DFT results

According to r2SCAN meta-GGA, PbGaPuO5 (space group #15) has a size of the spin moment per plutonium atom with spin-orbit interaction included of 2.55 μB and a net spin magnetisation including spin-orbit coupling of 2.84 μB per formula unit.
According to r2SCAN+rVV10, Rb3Pa2S5Cl2 (space group #139) has a size of the spin moment per protactinium atom with spin-orbit interaction included of 0.38 μB.
According to r2SCAN meta-GGA, FrReF6 (space group R-3m) has a size of the spin moment per rhenium atom with spin-orbit interaction included of 0.88 μB and a net spin magnetisation including spin-orbit coupling of 1.93 μB per formula unit.
According to r2SCAN meta-GGA, La3ReO6Cl3 (space group #176) has a size of the spin moment per rhenium atom with spin-orbit interaction included of 0.46 μB.
At the r2SCAN meta-GGA level, HfZr2Fe9 (space group R-3m) shows a size of the spin moment per hafnium atom with spin-orbit interaction included of 0.52 μB, a size of the spin moment per zirconium atom with spin-orbit interaction included of 0.69 μB and a net spin magnetisation including spin-orbit coupling of 17.90 μB per formula unit.
At the r2SCAN meta-GGA level, BaCrOsO6 (space group #149) shows a size of the spin moment per chromium atom with spin-orbit interaction included of 2.04 μB and a size of the spin moment per osmium atom with spin-orbit interaction included of 0.72 μB.
At the r2SCAN+U level, UOCl2 (space group Pbam) shows a size of the spin moment per uranium atom with spin-orbit interaction included of 1.58 μB and a net spin magnetisation including spin-orbit coupling of 1.90 μB per formula unit.
At the r2SCAN+rVV10 level, CeI2F (space group #194) shows a size of the spin moment per cerium atom with spin-orbit interaction included of 0.95 μB.